Calculated properties

* ordered Ga0.25Al0.75Bi (P-4m2): r²SCAN lowest zone-center optical phonon frequency (negative if imaginary) 38.39 cm^-1, direction-averaged lattice contribution to the thermal conductivity at 300 K 18.78 W/(m K), κL perpendicular to c at 300 K 19.46 W/(m K), c-axis lattice thermal conductivity at 300 K 17.44 W/(m K), average κL at 300 K (isotopically pure) 18.82 W/(m K)
* CsRb2YI6 (R3): SOGGA lowest zone-center optical phonon frequency (negative if imaginary) 23.28 cm^-1, orientationally averaged electronic relative permittivity εr,∞ 3.116, long-wavelength index of refraction (isotropic average) 1.765, birefringence n∥ − n⊥ relative to the optic axis 0.000
* Ga3Al5As4P4 (R3m): GGA-PBEsol lowest zone-center optical phonon frequency (negative if imaginary) 35.92 cm^-1
* Au2Nb (P6/mmm): r²SCAN lowest zone-center optical phonon frequency (negative if imaginary) 58.36 cm^-1
* SnCu2Te3 (Imm2), +1.6% biaxial strain in the (001) plane: r²SCAN lowest zone-center optical phonon frequency (negative if imaginary) 48.14 cm^-1
* GaSn2CuO4 (C2/m): GGA-PBEsol lowest zone-center optical phonon frequency (negative if imaginary) 82.66 cm^-1
* W2SiP (P4mm): PET-OMat-S (machine-learned potential) lowest zone-center optical phonon frequency (negative if imaginary) 141.8 cm^-1
* Bi3S3O2 (I4/mmm), +3% uniaxial strain along [100]: r²SCAN+D3(BJ) lowest zone-center optical phonon frequency (negative if imaginary) -45.78 cm^-1
* AgZnSr2P2 (P-6m2): PET-OMat-S (machine-learned potential) lowest zone-center optical phonon frequency (negative if imaginary) 62.96 cm^-1
* GaAlSrGe2 (I-4m2): r²SCAN (remark: doubtful: it relaxed to a cell whose proportions differ from the given one's by over 8%) lowest zone-center optical phonon frequency (negative if imaginary) 71.73 cm^-1
* In4NP3 (R3m), +1% biaxial strain in the (0001) plane: PET-OMAD-S (machine-learned potential) lowest zone-center optical phonon frequency (negative if imaginary) 41.94 cm^-1
* CdHg4SeTe4 (R3m): PET-OMAD-S (machine-learned potential) lowest zone-center optical phonon frequency (negative if imaginary) 14.10 cm^-1
* Sr6AsN (C2/m), -1% uniaxial strain along [100]: r²SCAN lowest zone-center optical phonon frequency (negative if imaginary) 52.51 cm^-1
* CaHfIr2Al (I-4m2): PET-OMat-S (machine-learned potential) lowest zone-center optical phonon frequency (negative if imaginary) 102.3 cm^-1
* BaMg2N2 (P-3m1): PET-OMAD-S (machine-learned potential) lowest zone-center optical phonon frequency (negative if imaginary) 91.93 cm^-1
* AlCuAg2 (P2/m): HSE lowest zone-center optical phonon frequency (negative if imaginary) 43.51 cm^-1
* Al2Ga3La (P-3m1): GGA-PBEsol lowest zone-center optical phonon frequency (negative if imaginary) 86.46 cm^-1, phonon-limited basal-plane resistivity at 300 K 12.93 μΩ-cm, c-axis electron-phonon resistivity at 300 K 48.15 μΩ-cm, electron-phonon coupling parameter 0.355, mean free path of electrons at 300 K 11.87 nm
* LaLu3S8 (P1): GGA-PBEsol lowest zone-center optical phonon frequency (negative if imaginary) 55.18 cm^-1, orientationally averaged electronic relative permittivity εr,∞ 7.526, long-wavelength index of refraction (isotropic average) 2.743
* Sr2ZnSe2F2 (P-4m2), on the lattice of Sr2ZnTe2F2: r²SCAN lowest zone-center optical phonon frequency (negative if imaginary) 45.63 cm^-1
* TiPd7 (I4/mmm): HSE lowest zone-center optical phonon frequency (negative if imaginary) 103.4 cm^-1
* Ti2Rh2AsP (P-4m2), on the lattice of Zr2Rh2AsP: GGA-PBEsol lowest zone-center optical phonon frequency (negative if imaginary) 123.5 cm^-1
* SnGeSi (P-3m1), +5.4% shear strain between [11-20] and [1-100]: GGA-PBEsol lowest zone-center optical phonon frequency (negative if imaginary) 38.29 cm^-1
* ZnO (F-43m), +2.4% uniaxial strain along [001], other dimensions held: HSE lowest zone-center optical phonon frequency (negative if imaginary) 365.1 cm^-1
* FeV3Ti2 (R-3m): GGA-PBEsol lowest zone-center optical phonon frequency (negative if imaginary) 164.0 cm^-1
* WVNb (I4mm), on the lattice of VCrW: GGA-PBEsol lowest zone-center optical phonon frequency (negative if imaginary) 220.2 cm^-1
* Cu4Hg2SiGeS8 (Pm): r²SCAN lowest zone-center optical phonon frequency (negative if imaginary) 32.72 cm^-1
* PbMoY (P4/nmm), on the lattice of YMoGe: GGA-PBEsol lowest zone-center optical phonon frequency (negative if imaginary) 63.86 cm^-1
* ThCdF6 (Fm-3m), on the lattice of CaThF6: PET-MAD-S 1.6 (machine-learned potential) lowest zone-center optical phonon frequency (negative if imaginary) 39.32 cm^-1
* AlInNi2Pt2Ti2 (P-4m2): GGA-PBEsol lowest zone-center optical phonon frequency (negative if imaginary) 62.12 cm^-1
* Sn5GeSi3C (Cm), -3% biaxial strain in the (001) plane: r²SCAN lowest zone-center optical phonon frequency (negative if imaginary) 51.53 cm^-1
* Al4Cu2Ir (Cmmm): LDA lowest zone-center optical phonon frequency (negative if imaginary) 99.72 cm^-1
* Ni4CaO8 (R-3m), -1% uniaxial strain along [0001]: PET-OMat-S (machine-learned potential) lowest zone-center optical phonon frequency (negative if imaginary) 124.4 cm^-1